First-principles data

Rb2AcUSe4 (R-3m) by PBE => V/N 34.6 Å³/atom